Q: What does r²SCAN give for Ga5PAs4 (space group I-4)?
A: The lowest zone-centre optic mode frequency (negative when imaginary) is 96.93 cm-1, the directionally averaged lattice thermal conductivity κ$_L$ at 300 K is 34.19 W/(m·K), the in-plane (⊥ c) lattice thermal conductivity at 300 K is 34.02 W/(m·K), the κ$_{ph}$ ∥ c at 300 K is 34.55 W/(m·K) and the mean κ$_{lat}$ of the monoisotopic crystal at T = 300 K is 34.78 W/(m·K).
In the lab, GaP0.2As0.8 (alloy, F-43m) shows a thermal conductivity of 0.2 W/(cm K) (polycrystal, 273 K, Te-, Se- or Si-doped, n = 2-4e18 cm-3).

Q: What does r²SCAN give for orthorhombic ordered K$_{0.25}$Rb$_{0.75}$F$_2$ (space group Immm, #71) (remark: doubtful: the cell and its end members may not have kept one structure)?
A: The ΔE$_{mix}$ vs. I4/mmm RbF$_2$ and I4/mmm KF$_2$ is 3.536 meV per atom.

Task: estimate the Stillinger-Weber (force field) result for tetragonal ordered Zn$_{0.4}$Hg$_{0.6}$Te (space group I$\bar{4}$m2, #119).
Answer: G$_{Hill}$ 16.18 GPa, aggregate Young's modulus Y (VRH) 43.47 GPa, elastic modulus C$_{11}$ 73.96 GPa, elastic modulus C$_{12}$ 30.02 GPa, elastic modulus C$_{13}$ 36.69 GPa and elastic modulus C$_{33}$ 61.96 GPa

Q: What does GGA-PBEsol give for rhombohedral MgY$_2$HfO$_6$ (magnesium yttrium hafnium oxide) (space group R3, #146)?
A: The E$_{form}$ is -3.41 eV per atom.

Q: What does r²SCAN give for hexagonal La-Ag-Al compound LaAg$_2$Al$_3$ (space group P6/mmm, #191) (at the lattice parameters of LaPd$_2$Al$_3$)?
A: The ab-plane electron-phonon resistivity at 300 K is 14.64 micro-ohm cm, the phonon resistivity ρ$_{ph}$ parallel to c at T = 300 K is 15.51 micro-ohm cm, the λ$_{ep}$ is 0.265 and the electronic mean free path ℓ at 300 K is 14.38 nm.

Task: estimate the DFT-LDA result for rhombohedral Sc$_2$Se$_3$ (scandium selenide) (space group R$\bar{3}$m, #166).
Answer: elastic modulus C$_{13}$ 15.19 GPa, elastic modulus C$_{33}$ 54.70 GPa, elastic modulus C$_{44}$ 12.64 GPa and Poisson's ratio (Hill) 0.252

Q: What does HSE give for hexagonal MoN (molybdenum nitride) (space group P6$_3$/mmc, #194) (+2.4% biaxial (11$\bar{2}$0) strain at constant perpendicular cell length)?
A: The computed band-gap energy is 0.00 eV.
As measured, unstrained MoN (phase not stated) has a band gap of 0 eV (a metal, no gap).

Q: What does GGA-PBEsol give for Cs2NaFeCl6 double perovskite (space group Fm-3m)?
A: The lowest zone-centre optic mode frequency (negative when imaginary) is 47.44 cm-1.

Q: What does SevenNet-0 (machine-learned potential) give for monoclinic Zr-Ag-Ga compound ZrAgGa (space group C2/m, #12)?
A: The volume per atom is 18.9 Å³/atom.

Task: estimate the r²SCAN result for AlB2PAs2 (space group Imm2) (+1% uniaxial strain along [010]).
Answer: computed band-gap energy 0.98 eV

Task: estimate the TPSS result for tetragonal Cd-Sc-Ag compound CdSc$_3$Ag$_2$ (space group P4/mmm, #123).
Answer: computed band-gap energy 0.00 eV

Q: What does HISS give for rhombohedral Cd$_2$Hg$_5$Te$_7$ (cadmium mercury telluride) (space group R3m, #160)?
A: The computed band-gap energy is 0.47 eV.